{"compound": "SiOₓ (amorphous, x = 1.75, cell formula Si40O70)", "system": "reaction Si-Si + NH3 → Si-NH2 + H-Si of one molecule with one Si-Si bond, at one 2.37 Å bond picked for a low transition state, with the attacked Si bonded to 3 O and 1 Si, and the leaving Si to 3 O and 1 Si at angles of 107°, 110° and 112° to the bond, with the molecule beside it, before it reacts", "method": "r2SCAN+rVV10", "remark": "the glass is a bond-switching model", "attacked-Si Bader charge [e]": 2.50, "Bader charge on the leaving Si atom [e]": 2.38, "Bader charge of the nitrogen from the molecule [e]": -1.25, "net Bader charge on the transferring H [e]": 0.43}